Relaxed structures from a DFT study of C on Si's site next to interstitial Na in Si (Fd-3m)

They can include metastable forms and reference structures, such as a clean host or a free molecule. Learned potentials proposed many of the starting structures, and made any amorphous part.

A periodic cell (CNaSi215, charge -1), relaxed in HSE06:
217
Lattice="16.3327 0 0 0 0 16.3327 0 -16.3327 0" pbc="T T T"
Si 0.7 -15.525 0.534
Si 3.46 -2.031 0.623
Si 11.575 -15.658 0.688
Si 6.14 -15.644 0.658
Si 3.422 -12.903 0.66
Si 8.863 -12.92 0.679
Si 14.298 -12.948 0.692
Si 0.679 -10.206 0.683
Si 6.136 -10.183 0.679
Si 11.576 -10.204 0.688
Si 3.395 -7.475 0.688
Si 8.849 -7.47 0.688
Si 14.291 -7.475 0.695
Si 11.58 -4.757 0.694
Si 6.102 -4.744 0.694
Si 8.846 -2.042 0.682
Si 0.659 -4.661 0.812
Si 14.395 -2.053 0.808
Si 2.909 -16.157 1.173
Si 10.214 -14.293 2.043
Si 15.663 -14.329 2.043
Si 4.864 -14.192 2.013
Si 2.049 -11.567 2.034
Si 12.937 -11.578 2.043
Si 7.533 -11.518 2.033
Si 4.758 -8.837 2.043
Si 10.219 -8.831 2.044
Si 15.651 -8.846 2.049
Si 2.033 -6.113 2.049
Si 7.47 -6.113 2.042
Si 10.204 -3.403 2.048
Si 7.487 -0.671 2.034
Si 12.935 -0.69 2.048
Si 12.919 -6.132 2.056
Si 4.725 -3.387 2.055
Si 15.746 -3.305 2.387
Na 1.174 -0.598 2.908
Si 14.38 -15.793 3.435
Si 8.847 -15.652 3.403
Si 3.548 -15.525 3.382
Si 11.605 -12.967 3.407
Si 0.691 -12.946 3.392
Si 6.197 -12.856 3.401
Si 3.399 -10.206 3.403
Si 8.87 -10.18 3.408
Si 14.294 -10.216 3.406
Si 0.67 -7.478 3.413
Si 11.566 -7.487 3.415
Si 6.081 -7.445 3.408
Si 8.835 -4.762 3.406
Si 14.263 -4.788 3.43
Si 3.27 -4.661 3.423
Si 11.568 -2.052 3.414
Si 6.115 -2.032 3.394
C 0.256 -2.446 3.827
Si 1.695 -3.305 4.669
Si 12.991 -14.359 4.755
Si 2.04 -14.329 4.752
Si 7.485 -14.287 4.76
Si 4.76 -11.573 4.758
Si 10.221 -11.588 4.758
Si 15.658 -11.587 4.757
Si 12.922 -8.863 4.769
Si 2.034 -8.846 4.764
Si 7.456 -8.834 4.757
Si 4.686 -6.058 4.753
Si 10.181 -6.14 4.77
Si 15.624 -6.145 4.791
Si 7.469 -3.397 4.76
Si 12.885 -3.448 4.791
Si 15.659 -1.081 4.756
Si 4.739 -0.682 4.75
Si 10.203 -0.686 4.765
Si 0.647 -15.793 6.035
Si 3.274 -2.053 6.02
Si 6.111 -15.659 6.113
Si 11.574 -15.664 6.122
Si 14.298 -12.954 6.117
Si 3.391 -12.948 6.117
Si 8.848 -12.937 6.123
Si 0.677 -10.216 6.122
Si 6.11 -10.208 6.123
Si 11.564 -10.223 6.129
Si 3.388 -7.475 6.124
Si 8.821 -7.493 6.13
Si 14.274 -7.51 6.141
Si 6.095 -4.753 6.116
Si 11.528 -4.792 6.147
Si 8.836 -2.044 6.124
Si 0.652 -4.788 6.152
Si 14.202 -2.121 6.214
Si 15.661 -14.359 7.424
Si 4.69 -3.385 7.419
Si 4.759 -14.297 7.481
Si 10.213 -14.294 7.478
Si 2.04 -11.578 7.479
Si 7.484 -11.567 7.476
Si 12.933 -11.586 7.482
Si 10.198 -8.853 7.486
Si 15.646 -8.863 7.493
Si 4.755 -8.839 7.478
Si 2.026 -6.132 7.496
Si 7.461 -6.119 7.482
Si 12.915 -6.139 7.5
Si 10.185 -3.408 7.497
Si 15.625 -3.448 7.53
Si 2.034 -0.69 7.48
Si 7.475 -0.678 7.479
Si 12.897 -0.687 7.519
Si 3.395 -15.658 8.841
Si 8.849 -15.656 8.838
Si 14.293 -15.664 8.841
Si 0.676 -12.967 8.811
Si 6.124 -12.928 8.835
Si 11.569 -12.938 8.846
Si 3.395 -10.204 8.839
Si 8.84 -10.211 8.848
Si 0.667 -7.487 8.849
Si 6.112 -7.484 8.847
Si 3.389 -4.757 8.835
Si 0.669 -2.052 8.847
Si 6.083 -2.043 8.809
Si 14.287 -10.223 8.851
Si 11.557 -7.496 8.859
Si 8.823 -4.767 8.854
Si 14.268 -4.792 8.888
Si 11.551 -2.055 8.864
Si 2.039 -14.293 10.201
Si 7.491 -14.287 10.194
Si 12.937 -14.294 10.202
Si 4.765 -11.561 10.195
Si 10.209 -11.57 10.206
Si 15.657 -11.588 10.195
Si 12.929 -8.853 10.217
Si 2.039 -8.831 10.196
Si 7.481 -8.843 10.206
Si 4.755 -6.113 10.2
Si 10.199 -6.122 10.216
Si 15.646 -6.14 10.234
Si 2.035 -3.403 10.211
Si 7.459 -3.394 10.197
Si 12.918 -3.408 10.231
Si 4.758 -0.681 10.202
Si 10.209 -0.681 10.207
Si 15.651 -0.686 10.212
Si 0.675 -10.18 11.545
Si 0.679 -15.652 11.568
Si 6.135 -15.65 11.551
Si 11.577 -15.656 11.566
Si 3.403 -12.92 11.553
Si 8.848 -12.93 11.567
Si 14.292 -12.937 11.567
Si 6.122 -10.202 11.567
Si 11.568 -10.211 11.575
Si 3.394 -7.47 11.567
Si 8.84 -7.484 11.575
Si 14.285 -7.493 11.595
Si 0.676 -4.762 11.58
Si 6.111 -4.759 11.569
Si 11.561 -4.767 11.592
Si 3.4 -2.042 11.569
Si 8.86 -2.044 11.555
Si 14.291 -2.044 11.58
Si 4.772 -14.285 12.907
Si 10.221 -14.287 12.924
Si 15.656 -14.287 12.931
Si 7.488 -11.564 12.927
Si 12.94 -11.567 12.931
Si 2.05 -11.518 12.882
Si 4.766 -8.826 12.923
Si 10.209 -8.843 12.934
Si 2.041 -6.113 12.945
Si 7.485 -6.11 12.93
Si 4.762 -3.398 12.936
Si 15.656 -3.397 12.946
Si 2.049 -0.671 12.928
Si 7.52 -0.672 12.895
Si 12.936 -0.678 12.94
Si 15.658 -8.834 12.959
Si 12.933 -6.119 12.954
Si 10.218 -3.394 12.956
Si 0.682 -12.856 14.219
Si 6.18 -2.039 14.235
Si 8.865 -15.65 14.281
Si 14.302 -15.659 14.304
Si 3.424 -15.644 14.275
Si 6.129 -12.925 14.287
Si 11.58 -12.928 14.292
Si 3.403 -10.183 14.279
Si 8.848 -10.202 14.293
Si 14.293 -10.208 14.306
Si 6.123 -7.467 14.292
Si 11.568 -7.484 14.304
Si 0.674 -7.445 14.334
Si 8.846 -4.759 14.304
Si 14.299 -4.753 14.32
Si 3.389 -4.744 14.314
Si 0.689 -2.032 14.301
Si 11.607 -2.043 14.332
Si 7.508 -14.285 15.643
Si 2.07 -14.192 15.551
Si 4.775 -11.537 15.641
Si 7.493 -8.826 15.649
Si 4.82 -0.69 15.595
Si 12.934 -14.297 15.656
Si 10.22 -11.561 15.65
Si 15.657 -11.573 15.655
Si 2.039 -8.837 15.657
Si 12.937 -8.839 15.66
Si 4.756 -6.113 15.659
Si 10.215 -6.113 15.66
Si 15.662 -6.058 15.729
Si 2.027 -3.387 15.69
Si 7.48 -3.398 15.653
Si 12.996 -3.385 15.725
Si 10.214 -0.681 15.657
Si 15.665 -0.682 15.676
